{"compound": "monoclinic hafnium oxide", "space_group": "P2_1/c", "system": "Zr on the Hf site next to Sr on the Hf site, charge -1, spin 1/2, about C1 symmetry, nucleus: Sr with 7 O at 2.28 to 2.48 Å, part of the defect, 2.37 Å from the atom with the most spin", "method": "HSE06", "electric quadrupole coupling constant of strontium-87 [MHz]": 77.8, "ηQ": 0.84, "atomic spin population (Voronoi partitioning) [electrons]": 0.018, "spin-up minus spin-down s occupation in the atom's PAW sphere [electrons]": 0.007, "atomic p spin population ρp (PAW sphere) [electrons]": 0.011, "integrated d spin density inside the atomic PAW sphere [electrons]": 0.009}
{"compound": "HfZrO4", "space_group": "Pc", "system": "Sc on Hf's site next to Sr on Hf's site, polar orthorhombic phase, Hf and Zr in alternate (001) planes, charge 0, spin 1/2, about C1 symmetry, nucleus: Sr with 8 O at 2.32 to 3.12 Å, part of the defect, 2.32 Å from the atom with the most spin", "method": "DD-PBE0 on HSE06 geometries", "remark": "a lower, rearranged state exists", "electric quadrupole coupling constant of strontium-87 [MHz]": 53.1, "atomic spin population (Voronoi partitioning) [electrons]": 0.022}